DFT results

According to PBE+D3(BJ), a two-dimensional structure of ZnGe2SiTe2 (R3m, No. 160) (2 layers) has a mean nearest-neighbor separation of 2.501 Å, a thickness between the outermost atoms of 18.92 Å and an average layer spacing d_avg of 10.96 Å. At the PBEsol level, a (110) thin film of GaBi (about 13 Å thick, with P for the outermost Bi) shows a mean nearest-neighbor separation of 2.564 Å, a thickness between the outermost atoms of 10.69 Å and a nearest-neighbour separation between a substitutional atom and the host film of 2.333 Å. At the PBE level, the (100) surface of Pb6S3SeTe2 (C2/m) (19.8 Å film) shows a mean nearest-neighbor separation of 2.936 Å, a film thickness measured between the outermost atomic centers of 17.92 Å and a minimum interatomic distance of 2.692 Å. At the PBE+D3(BJ) level, a two-dimensional structure of PbSn3O4 (Amm2, No. 38) (2 layers) shows a mean nearest-neighbor separation of 2.227 Å, a thickness between the outermost atoms of 7.333 Å and an average layer spacing d_avg of 4.921 Å. According to PBE, a rock-salt TiN(001) slab (Fm-3m, No. 225) (6.4 Å film) has a mean nearest-neighbor separation of 2.061 Å, a film thickness measured between the outermost atomic centers of 4.392 Å and a minimum interatomic distance of 1.992 Å. According to PBEsol, a Ga3Al2AsSb4(010) slab (Cm, No. 8) (8.6 Å film) has a mean nearest-neighbor separation of 2.569 Å, a film thickness measured between the outermost atomic centers of 7.110 Å and a minimum interatomic distance of 2.441 Å. At the rev-vdW-DF2 level, a two-dimensional structure of C (R-3m, No. 166) (4 layers) shows a mean nearest-neighbor separation of 1.423 Å, a thickness between the outermost atoms of 10.30 Å and an average layer spacing d_avg of 3.432 Å. According to PBEsol, the (001) surface of Co2SbAsSe2 (P21) (5.8 Å film) has a mean nearest-neighbor separation of 2.300 Å, a film thickness measured between the outermost atomic centers of 4.119 Å and a minimum interatomic distance of 2.235 Å. At the PBEsol level, the (100) surface of HfO2 (P42/nmc) (5.3 Å film) shows a mean nearest-neighbor separation of 2.088 Å, a film thickness measured between the outermost atomic centers of 3.663 Å and a minimum interatomic distance of 2.042 Å. According to PBEsol, the (100) surface of tetragonal LaOCl (P4/nmm) (6.1 Å film) has a mean nearest-neighbor separation of 2.531 Å, a film thickness measured between the outermost atomic centers of 4.054 Å and a minimum interatomic distance of 2.264 Å. At the r2SCAN+D3(BJ) level, a two-dimensional structure of HfSSe (P21/m, No. 11) (2 layers) shows a mean nearest-neighbor separation of 2.573 Å, a thickness between the outermost atoms of 9.288 Å and an average layer spacing d_avg of 6.123 Å. According to PBE+D3(BJ), a two-dimensional structure of CuSnO2 (P4mm, No. 99) (2 layers) has a mean nearest-neighbor separation of 2.024 Å, a thickness between the outermost atoms of 5.922 Å and an average layer spacing d_avg of 4.367 Å. At the PBE level, an YSc2In2N5(010) slab (Imm2, No. 44) (9.4 Å film) shows a mean nearest-neighbor separation of 2.272 Å, a film thickness measured between the outermost atomic centers of 7.183 Å and a minimum interatomic distance of 2.170 Å. According to PBE, a ZrTiCoSi2(100) slab (I-4m2, No. 119) (7.6 Å film) has a mean nearest-neighbor separation of 2.467 Å, a film thickness measured between the outermost atomic centers of 6.323 Å and a minimum interatomic distance of 2.337 Å. At the LDA level, a MnSe(001) slab (Fm-3m, No. 225) (10.2 Å film) shows a mean nearest-neighbor separation of 2.488 Å, a film thickness measured between the outermost atomic centers of 7.927 Å and a minimum interatomic distance of 2.482 Å. According to PBEsol, a TiTaSi4(110) slab (F222, No. 22) (6.2 Å film) has a mean nearest-neighbor separation of 2.441 Å, a film thickness measured between the outermost atomic centers of 5.548 Å and a minimum interatomic distance of 2.374 Å. According to PBE, the (010) surface of BiSb3Se3Te3 (Cm) (4.2 Å film) has a mean nearest-neighbor separation of 2.681 Å, a film thickness measured between the outermost atomic centers of 5.087 Å and a minimum interatomic distance of 2.573 Å. At the r2SCAN+D3(BJ) level, a sheet of HfTiS4 (C2/c) (1 layer) shows a mean nearest-neighbor separation of 2.453 Å, a thickness between the outermost atoms of 2.870 Å, an a-axis length of 6.096 Å and a unit-cell parameter b of 7.060 Å. According to PBEsol, an YCu2(100) slab (Imma, No. 74) (4.2 Å film) has a mean nearest-neighbor separation of 2.547 Å, a film thickness measured between the outermost atomic centers of 2.080 Å and a minimum interatomic distance of 2.428 Å. According to PBEsol, a CaSn(010) slab (Cmcm, No. 63) (5.7 Å film) has a mean nearest-neighbor separation of 3.101 Å, a film thickness measured between the outermost atomic centers of 2.828 Å and a minimum interatomic distance of 2.967 Å. At the r2SCAN level, an AlInO3(10-10) slab (P63/mmc, No. 194) (11.4 Å film) shows a mean nearest-neighbor separation of 1.909 Å, a film thickness measured between the outermost atomic centers of 10.52 Å and a minimum interatomic distance of 1.747 Å. According to PBE+D3(BJ), a two-dimensional structure of SbScSeTe2 (R3m, No. 160) (1 layer) has a mean nearest-neighbor separation of 2.883 Å, a thickness between the outermost atoms of 6.892 Å and an a-axis length of 4.071 Å. At the rev-vdW-DF2 level, a two-dimensional structure of WMo3O12 (Cm, No. 8) (1 layer) shows a mean nearest-neighbor separation of 1.780 Å, a thickness between the outermost atoms of 6.372 Å, an a-axis length of 3.835 Å and a unit-cell parameter b of 7.419 Å. At the PBEsol level, a (001) thin film of AuO2 (about 7 Å thick, with Ag for the outermost Au) shows a mean nearest-neighbor separation of 2.076 Å, a thickness between the outermost atoms of 5.654 Å and a nearest-neighbour separation between a substitutional atom and the host film of 2.111 Å.